DFT results

Calculations on Ni on the Y site (Ni_Y) in cubic Y2O3 (Ia-3) (charge 0, spin 1/2, on the Y site with 6 O at a mean 2.28 Å, about Ci symmetry, nucleus: Y with 6 O at 2.23 to 2.34 Å, 3.96 Å from the atom with the most spin, mean of 2 alike) with HSE06 (remark: hardly checked against measurements for such a metal; the isotropic part lacks core polarization) yield a smallest-magnitude principal value of the ⁸⁹Y hyperfine tensor of 0.07 MHz, a ⁸⁹Y hyperfine A-tensor eigenvalue of second-largest magnitude of 0.21 MHz and a largest-magnitude principal value of the ⁸⁹Y hyperfine tensor of 1.02 MHz. With HSE06, we obtain for Li on the Al site paired with Y on the Al site (Li_Al–Y_Al) in AlN (charge -1, spin 1/2, about Cs symmetry, nucleus: Y with 5 N at 2.15 to 2.70 Å, part of the defect, 2.16 Å from the atom with the most spin) (remark: the isotropic part lacks core polarization) a smallest-magnitude principal value of the ⁸⁹Y hyperfine tensor of -2.32 MHz, a ⁸⁹Y hyperfine A-tensor eigenvalue of second-largest magnitude of -2.86 MHz and a largest-magnitude principal value of the ⁸⁹Y hyperfine tensor of -19.9 MHz. Calculations on S on O's site next to Y on Hf's site in monoclinic HfO2 (P21/c) (charge 0, spin 1/2, on the O site with 3 Hf at a mean 2.08 Å, about C1 symmetry, nucleus: Y with 6 O at 2.16 to 2.32 Å and 1 S at 2.90 Å, part of the defect, 2.9 Å from the atom with the most spin) with HSE06 (remark: this charge is never the stable one; the isotropic part lacks core polarization) yield a smallest-magnitude principal value of the ⁸⁹Y hyperfine tensor of -2.94 MHz, a ⁸⁹Y hyperfine A-tensor eigenvalue of second-largest magnitude of -3.02 MHz and a largest-magnitude principal value of the ⁸⁹Y hyperfine tensor of -7.91 MHz. Calculations on Al on the Si site paired with Y on the Zr site (Al_Si–Y_Zr) in zircon (ZrSiO4) (charge -1, spin 1/2, about Cs symmetry, nucleus: Y with 8 O at 2.18 to 2.41 Å, part of the defect, 2.3 Å from the atom with the most spin) with HSE06 (remark: the isotropic part lacks core polarization) yield a smallest-magnitude principal value of the ⁸⁹Y hyperfine tensor of 4.21 MHz, a ⁸⁹Y hyperfine A-tensor eigenvalue of second-largest magnitude of 4.39 MHz and a largest-magnitude principal value of the ⁸⁹Y hyperfine tensor of 4.95 MHz. Calculations on Y on the Al site paired with Zr on the Al site (Y_Al–Zr_Al) in corundum (Al2O3) (charge 0, spin 1/2, about C3 symmetry, nucleus: Y with 6 O at 2.08 to 2.28 Å, part of the defect, 2.86 Å from the atom with the most spin) with HSE06 (remark: hardly checked against measurements for such a metal; the isotropic part lacks core polarization) yield a smallest-magnitude principal value of the ⁸⁹Y hyperfine tensor of -5.07 MHz, a ⁸⁹Y hyperfine A-tensor eigenvalue of second-largest magnitude of -5.07 MHz and a largest-magnitude principal value of the ⁸⁹Y hyperfine tensor of -7.72 MHz.